melt-quenched amorphous InGaZnO4 (quench rate 3 K/ps), O atom (neighbours Ga at 1.83 Å (which has 4 O), Ga at 1.84 Å (4 O), In at 2.33 Å (4 O); 3.62 Å from the defect) at an O vacancy (charge 0; the missing O was bonded to 1 In, 1 Ga and 1 Zn; nearest metals Zn at 1.5 Å, In at 1.6 Å, Ga at 2.6 Å, Ga at 3.3 Å and In at 3.7 Å) | HSE06 on r2SCAN geometries (remark: such values missed their lab check; a learned potential made the glass) | C_Q(¹⁷O): 5.51 MHz | quadrupolar asymmetry: 0.62